tetragonal NiCuZn₂ in P4/mmm by DFT-PBEsol => density of states within about 0.2 eV of the Fermi level 0.416 states/eV per atom, mean Fermi velocity 6.775 10⁵ m/s
orthorhombic BaCoMnGe₂ in Fdd2 by DFT-r2SCAN => net moment 0.8 μB per atom
orthorhombic HfSn₃O₈ in Pmmm, neutral Vac_{Sn} center (site 3 of 3), 24 atoms per supercell by HSEsol => computed widest gap near the Fermi level 1.700 eV, computed gap between filled and empty levels 0.000 eV, net spin moment of the cell 3.999 μB, largest spin moment on one atom 0.544 μB
rhombohedral RhCo in R-3m, (11-20)-oriented surface, t_film = 7.8 Å by DFT-PBEsol => work function 4.5 eV
TiSiC2 in P3m1, In substituting for Ti (site 2 of 3), 1 in 9 by DFT-PBEsol => substitution energy 3.4 eV
trigonal InBAs₂ in P3m1, (11-20)-oriented surface, t_film = 5.6 Å by MACE-MPA-0 (machine-learned potential) => surface energy 0.0 J/m²
monoclinic CsRbGe₂Br₆ in Pm, neutral Vac_{Ge} center (site 2 of 2), 30 atoms per supercell by r2SCAN0 => computed gap between filled and empty levels 2.876 eV
monoclinic LaYO₃ in C2/m by HSE06@PBE => computed widest gap near the Fermi level 5.589 eV, computed gap between filled and empty levels 5.589 eV
monoclinic CaBrCl in P2/m, (110)-oriented surface, t_film = 3.5 Å by DFT (LDA) => electron affinity 2.2 eV
trigonal Zn₂PI in P3m1, (11-20)-oriented surface, t_film = 6.1 Å by HSE06@PBE => computed smallest direct gap 3.003 eV
chromite (FeCr₂O₄), neutral Vac_{Fe} center, 28-atom supercell, elemental reference states by r2SCAN+rVV10 (remark: doubtful: it includes the strain energy of another functional's geometry) => defect formation energy 0.5 eV
orthorhombic W₂Si₃Ge in Amm2 by MACE-MPA-0 (machine-learned potential) => energy of formation -0.2 eV per atom